Calculated properties

1. free-standing (1̄01) slab of monoclinic (P21/c) Hf₀.₅Zr₀.₅O₂ with 6 cation layers, Hf and Zr ordered on alternating planes, unpassivated: r²SCAN+rVV10 (remark: not checked against measurements) mean cation Bader charge in cation layer 1 (counted from the surface, mean of both faces) 2.58 e, mean cation Bader charge in cation layer 2 (counted from the surface, mean of both faces) 2.64 e, mean cation Bader charge in cation layer 3 (counted from the surface, mean of both faces) 2.66 e
2. isolated slab with 6 metal-atom layers built from bulk ferroelectric Pca21 HfO₂ in the (001) orientation, c as the polar axis, each termination takes up 1 HF per cell of area 26 Å², terminations named for their as-cleaved polarity: r²SCAN+rVV10 (remark: not checked against measurements; the film left that phase as it relaxed, and what it became depends on the search) mean cation Bader charge in cation layer 1 (counted from the polarization's positive face) 2.64 e, mean cation Bader charge in cation layer 2 (counted from the polarization's positive face) 2.65 e, mean cation Bader charge in cation layer 3 (counted from the polarization's positive face) 2.65 e, mean cation Bader charge in cation layer 4 (counted from the polarization's positive face) 2.65 e, mean cation Bader charge in cation layer 5 (counted from the polarization's positive face) 2.65 e, mean cation Bader charge in cation layer 6 (counted from the polarization's positive face) 2.65 e